[PBEsol ΔSCF on r2SCAN+rVV10 geometries] clean RuAl(110), surface Ru atom (bonded to 6 Al and 4 Ru, and to I of the adsorbate; 0.1 Å above the adsorbate-free surface's top heavy atom; one of 6 alike) beside intact adsorbed HfI4, coverage 1.00 per nm² (remark: its lab check passed, but had no case like this; partly dissociated, with a bond stretched by over 18%): XPS chemical shift of Ru 3d5/2 from the substrate component = -0.09 eV